## PtS$_{4}$Zr, 2D sheet, +1.6% uniaxial strain along the shortest lattice vector
SCAN results
electron affinity: 5.27 eV

## ZrSn2S6, sheet
vdW-DF-cx results
electron affinity: 5.84 eV